First-principles data

| crystal | space group | functional | result |
|---|---|---|---|
| ThReSi | I41md | DFT (r2SCAN) | formation energy from the elements -0.3 eV/atom |
| CaEuPb | Pnma | DFT (r2SCAN) | D_calc 6.46 g/cc; energy above the lowest-energy combination of other phases -18 meV per atom; cohesive energy 3.08 eV/atom; Fermi-level density of states 0.02 per eV per atom |
| NaAg3Bi2O6 | P6322 | DD-r2SCANH with spin-orbit coupling | offset of the lowest direct gap above the band gap computed with DD-r²SCANH 0.05 eV |
| RbAlS2 | I-42d | r2SCAN+rVV10 | net magnetization 0.0 μ_B/atom |